When the (101) CuO surface in P4<sub>2</sub>/mmc (film thickness 10.2 Å) is calculated with revPBE+D3(BJ), the DOS near E<sub>F</sub> (about ±0.2 eV) is 0.584 states/eV per atom. When a neutral Se vacancy (next to 3 Mn and 1 Zn) in MnZnSe2 in R3m (28-atom cell) is calculated with DFT-PBEsol (remark: not the ground state), the average outward relaxation of the first-neighbor shell around the defect is -0.497 Å and the maximum change in position of a host atom is 0.803 Å. When a Zn substitutional on Al in Nb<sub>2</sub>AlC MAX phase (sublattice concentration 1/8) is calculated with DFT-PBEsol, the ΔE<sub>sub</sub> is 0.70 eV. When a two-dimensional structure of Pd<sub>3</sub>P<sub>2</sub>S<sub>8</sub> in P-3m1 (1-layer) is calculated with PBE0@PBE, the E<sub>vac</sub> − E<sub>VBM</sub> is 7.75 eV.